[HSE12s] Au2In(101) (I4/mcm), 6.8 Å thin film: density of states within about 0.2 eV of the Fermi level = 0.262 states/eV per atom
[WC] Hf2O(010) (Pnnm), 8.5 Å thin film: density of states within about 0.2 eV of the Fermi level = 0.972 states/eV per atom
[r2SCAN+SOC] TiVW(100) (P4/nmm), 7.7 Å thin film: density of states within about 0.2 eV of the Fermi level = 0.950 states/eV per atom
[r²SCAN] Sc3Pd2Cu(110) (P4/mmm), 4.6 Å thin film: density of states within about 0.2 eV of the Fermi level = 0.836 states/eV per atom